Computed values

1. HfTi2C3 (P-3m1): r2SCAN meta-GGA magnetization M 0.00 Bohr magnetons per atom
2. hexagonal Er3Ni13B2 (P6/mmm, no. 191): r2SCAN meta-GGA bulk modulus 176 GPa
3. Mg2Zr3N5 (C2/m), (10-3) surface: the study of adsorption in HSE06+D4 (starting from r2SCAN's structures) adsorption energy of oxygen from HSE06 with the D4 dispersion correction -0.83 eV
4. monoclinic Ba7Hf4O13(O2)2 (C2/c, no. 15), gap: HSE06, wavelength: 589, thickness: 500: r2SCAN with spin-orbit coupling, by independent particles and with the shift to HSE06's gap, where absorption reaches 1 per μm (remark: by direct transitions alone, 0.73 eV above the indirect gap) photon energy at which the absorption coefficient reaches 1 μm⁻¹ with spin-orbit coupling 5.51 eV
5. tetragonal Ba4CaGa2Sb (I4/mcm, no. 140): a learned potential, on a structure that the potential relaxed and DFT didn't equilibrium volume V0 from ML force field relaxation only (no DFT relaxation) 37.73 A^3/atom, E_f (MLIP energy and geometry, not DFT-relaxed) -0.612 eV per atom, energy relative to competing phases from a machine-learning potential, on a geometry optimized with the potential but not with DFT 20 meV atom⁻¹
6. tetragonal FeNi2 (I4/mmm, no. 139): r2SCAN meta-GGA theoretical density 8.76 g/cm3, E_hull (compound itself excluded from the hull) 50 meV atom⁻¹, crystal binding energy relative to isolated atoms 4.73 eV per atom, electronic density of states at the Fermi level N(EF) 0.61 per eV per atom [measured: FeNi2 (awaruite, Pm-3m): density = 8.1 g/cm³ (natural mineral, specific gravity, minor Co, S and SiO2)]
7. triclinic Rb6Fe6SnSi17O48 (P1, no. 1): r2SCAN+U formation energy per atom -2.71 eV per atom
8. trigonal TaNb2Re3 (P-3m1, no. 164), (10-10) surface plane: r2SCAN meta-GGA γ_surf 3.42 J/m²
9. CsBa2Sr(CN2)(N3)F4 (Cmme): G0W0 from r2SCAN calculated G₀W₀ quasiparticle band gap 5.47 eV
10. trigonal Na2BaBi3TcO13 (P-3, no. 147), (0001) surface plane: r2SCAN+rVV10 electron affinity (semilocal DFT) 6.85 eV, ionisation energy I at the semilocal level 8.68 eV
11. tetragonal MgScInS4 (P4122, no. 91): r2SCAN+rVV10 formation energy per atom -1.55 eV per atom
12. stannite-type Cu2ZnSiSe4: HSE06 with spin-orbit coupling calculated band gap Eg 1.49 eV [measured: Cu2ZnSiSe4 (wurtz-stannite, Pmn21): band gap = 2.2 eV (indirect, E parallel to c, extrapolated to 0 K)]
13. cubic LuNi4Ag (F-43m, no. 216), (111) surface plane: RPBE (remark: on the Ni side of (111), next to Ni) Ea(NH3(g) dissociative adsorption, RPBE) 0.58 eV, RPBE energy barrier for NH3 dissociation from the molecularly adsorbed state 0.81 eV, NH3 dissociation TS energy (RPBE) 0.58 eV, E_ads(dissociated NH3, adjacent fragments, RPBE) -0.64 eV
14. tetragonal Fe2Ti3O8 (P43212, no. 96): r2SCAN+U theoretical density 4.18 g/cm3, E_hull (compound itself excluded from the hull) 25 meV atom⁻¹
15. monoclinic RaCd18Zn17Se35S (Cm, no. 8): HSEsol magnetization M 0.00 Bohr magnetons per atom
16. hexagonal NaBeSb (P63/mmc, no. 194): HSE06 hybrid DFT calculated Eg^dir 2.13 eV